compound  case  functional  remark  result
N vacancy near the Si$_3$N$_4$/polar-GaN interfaces  interface 1, GaN (0001) (Ga face)/amorphous Si$_3$N$_4$, d = 3.4 Å into the Si$_3$N$_4$, site bonded to 3 Si atoms  HSE06 hybrid DFT  one site in one model; this method missed its lab check  vertical level above valence band of GaN (charge 0 to -1) 3.91 eV; relaxation energy after the vertical transition (charge 0 to -1) 0.78 eV; vertical level above valence band of GaN (charge -1 to 0) 2.26 eV; relaxation energy after the vertical transition (charge -1 to 0) 0.87 eV; mass-weighted displacement ΔQ between the charge states (0/-1) 2.2 amu^½ Å
an N vacancy near the interface of pseudomorphic Al0.25Ga0.75N on GaN(0001)  3.5 Å into the Al0.25Ga0.75N from interface 1, the Ga face, (0001), of GaN against Al0.25Ga0.75N, at a site bonded to 1 Al + 3 Ga  HSE06 hybrid DFT  one site in one model; one charge is only metastable; this method missed its lab check  vertical level above valence band of GaN (charge +1 to 0) 3.79 eV; relaxation energy after the vertical transition (charge +1 to 0) 0.55 eV; vertical level above valence band of GaN (charge 0 to +1) 2.43 eV; relaxation energy after the vertical transition (charge 0 to +1) 0.81 eV; mass-weighted displacement ΔQ between the charge states (+1/0) 2.8 amu^½ Å
a Ga vacancy near the interface of pseudomorphic Al0.5Ga0.5N on GaN(0001)  6.0 Å into the Al0.5Ga0.5N from interface 2, the N face, (000-1), of GaN against Al0.5Ga0.5N, at a site bonded to 4 N  HSE06 hybrid DFT  one site in one model; a nearby site is lower; a lower state of another sort isn't counted; this method missed its lab check  vertical level above valence band of GaN (charge -2 to -3) 2.74 eV; relaxation energy after the vertical transition (charge -2 to -3) 0.79 eV; vertical level above valence band of GaN (charge -3 to -2) 1.34 eV; relaxation energy after the vertical transition (charge -3 to -2) 0.61 eV; mass-weighted displacement ΔQ between the charge states (-2/-3) 1.6 amu^½ Å
interstitial H near the SiO$_2$/GaN interfaces on both polar faces  5.0 Å into GaN, measured from its Ga-face (0001) junction with SiO$_2$ (interface 1), N coordination 1 at defect charge +1, Ga coordination 3 at defect charge -1  HSE06 hybrid DFT  one site in one model; a metastable level; this method missed its lab check  vertical level above valence band of GaN (charge 0 to -1) 2.95 eV; relaxation energy after the vertical transition (charge 0 to -1) 1.04 eV; vertical level above valence band of GaN (charge -1 to 0) 1.05 eV; relaxation energy after the vertical transition (charge -1 to 0) 0.86 eV; mass-weighted displacement ΔQ between the charge states (0/-1) 2.2 amu^½ Å
a Ga vacancy near the interface of Al2O3 on GaN(0001)  4.2 Å into the GaN from interface 2, the N face, (000-1), of GaN against Al2O3, at a site bonded to 4 N  HSE06 hybrid DFT  one site in one model; a metastable level; the defect moves or rebonds away from this site; includes a wider rearrangement of the stack; not converged with the cell's size; a broken-symmetry spin state; this method missed its lab check; includes rebonding  vertical level above valence band of GaN (charge +2 to +1) 2.97 eV; relaxation energy after the vertical transition (charge +2 to +1) 1.79 eV; mass-weighted displacement ΔQ between the charge states (+2/+1) 12.6 amu^½ Å